DFT results

crystal, theory, remark, result
amorphous Sb19As16Se65, a learned potential, -, ρ 4.763 g/cm³; atomic number density 33.18 atoms/nm³
amorphous Al0.59Si0.34Hf0.07O0.75N0.64, DFT-r2SCAN, a learned potential made the glass, ε(0) 9.20
amorphous Al0.38Hf0.33Si0.29O0.81N0.66, r²SCAN with HSE06's shift, a learned potential made the glass, calculated E_Tauc 4.08 eV; refractive index n at λ = 633 nm 2.034
amorphous Ge41Se30Te29, r²SCAN+rVV10, a learned potential made the glass, ρ 5.002 g/cm³; E 24.5 GPa; CN_avg 2.82; average bond length d_avg 2.555 Å; energy of formation -0.0627 eV per atom
Co44Nb15Fe14B27 glass (at.%), DFT-r2SCAN, a learned potential made the glass, ρ 7.997 g/cm³; CN_avg 11.8; average bond length d_avg 2.456 Å; energy of formation -0.0865 eV per atom
amorphous Si0.56Al0.25Zr0.19O1.27N0.4, DFT-r2SCAN, a learned potential made the glass, ε(0) 9.44
amorphous Ge11As8Se81 (at.%), r²SCAN+rVV10, a learned potential made the glass, ρ 4.264 g/cm³; E 13.3 GPa; CN_avg 2.30; average bond length d_avg 2.383 Å; energy of formation -0.0330 eV per atom
amorphous Si76Mg24 oxynitride with 38% N, r²SCAN with HSE06's shift, a learned potential made the glass, calculated E_Tauc 5.21 eV; refractive index n at λ = 633 nm 1.737
"amorphous La2O3–Al2O3–HfO2 (37.6 mol% La2O3, 22.4 mol% Al2O3, 40 mol% HfO2)", r²SCAN+rVV10, a learned potential made the glass, ρ 6.306 g/cm³; E 99.0 GPa; ⟨CN_cation⟩ 5.97; average bond length d_avg 2.257 Å; energy of formation -3.62 eV per atom
"amorphous SiO2–Y2O3 (75.8 mol% SiO2, 24.2 mol% Y2O3)", a learned potential, -, ρ 3.441 g/cm³; atomic number density 72.02 atoms/nm³; ⟨CN_cation⟩ 4.994
amorphous Zr0.64Hf0.36O1.77N0.15, r²SCAN+rVV10, a learned potential made the glass, ρ 7.053 g/cm³; E 147 GPa; ⟨CN_cation⟩ 6.51; average bond length d_avg 2.133 Å; energy of formation -3.50 eV per atom
"amorphous Ta2O5–HfO2–MgO (31.6 mol% Ta2O5, 38.2 mol% HfO2, 30.3 mol% MgO)", DFT-r2SCAN, a learned potential made the glass, ε(0) 18.0
amorphous Hf0.74Si0.26O1.69N0.21, r²SCAN with HSE06's shift, a learned potential made the glass, calculated E_Tauc 4.28 eV; refractive index n at λ = 633 nm 1.992
"amorphous Al2O3–HfO2–MgO (49.3 mol% Al2O3, 37.3 mol% HfO2, 13.4 mol% MgO)", r²SCAN with HSE06's shift, a learned potential made the glass, calculated E_Tauc 6.00 eV; refractive index n at λ = 633 nm 1.801
amorphous Ge5As14Sb5Se76 (at.%), r²SCAN with HSE06's shift, "a learned potential made the glass; this method failed a lab check: Tauc gap, between like materials", calculated E_Tauc 1.50 eV
Zr80Cu20 glass, DFT-r2SCAN, a learned potential made the glass, ρ 6.789 g/cm³; CN_avg 12.2; average bond length d_avg 3.090 Å; energy of formation 0.0447 eV per atom
amorphous In2O3-ZnO-SnO2 (molar ratio 22.7:41.7:35.6), DFT-r2SCAN, a learned potential made the glass, ε(0) 14.9
"amorphous GeO2–Ta2O5 (93.6 mol% GeO2, 6.4 mol% Ta2O5)", DFT-r2SCAN, a learned potential made the glass, ε(0) 6.51
"amorphous ZrO2–MgO (69 mol% ZrO2, 31 mol% MgO)", r²SCAN+rVV10, a learned potential made the glass, ρ 4.973 g/cm³; E 141 GPa; ⟨CN_cation⟩ 6.00; average bond length d_avg 2.107 Å; energy of formation -3.49 eV per atom
amorphous In2O3-SnO2-ZnO (molar ratio 31.6:34.2:34.2), DFT-r2SCAN, a learned potential made the glass, ε(0) 15.6
amorphous Ge18As13Te69, r²SCAN+D3, a learned potential made the glass, ΔEf 0.0743 eV per atom
amorphous As27Se40.9Te32.1, a learned potential, -, ρ 4.811 g/cm³; atomic number density 30.99 atoms/nm³; ⟨CN⟩ 2.317
amorphous Ga17Ge15Te68 (at.%), r²SCAN with HSE06's shift, "a learned potential made the glass; this method failed a lab check: Tauc gap, between like materials", calculated E_Tauc 0.646 eV
amorphous Si72P17Ti11 oxide, r²SCAN with HSE06's shift, a learned potential made the glass, calculated E_Tauc 4.73 eV; refractive index n at λ = 633 nm 1.540